Simulation summary

Compound & Symmetry & System & Functional & Remark & Result \\
\hline
monoclinic ordered CuAlTe$_{1.5}$Se$_{0.5}$ & C2 & point defect Mg$_{\mathrm{Cu}}$ & DFT-HSE06 & - & (+/-) transition level above the valence band 1.90 eV; (+/-) transition level below the conduction band 0.15 eV \\
NaYRuH6 & F-43m & Y on Ru's site & DD-RSH-CAM & further charges may be stable & (+/0) donor level above the valence band 3.90 eV; (+/0) donor level below the conduction band 1.17 eV \\
ZrSiO4 & I41/amd & P on Si's site & DFT-HSE06 & - & (+/-) transition level above the valence band 5.60 eV; (+/-) transition level below the conduction band 0.85 eV \\
orthorhombic perovskite ScLaO$_{3}$ & - & point defect Mg$_{\mathrm{Sc}}$ & r2SCAN with HSE06 band edges & - & (0/-) acceptor level above the valence band 0.56 eV; (0/-) acceptor level below the conduction band 5.29 eV \\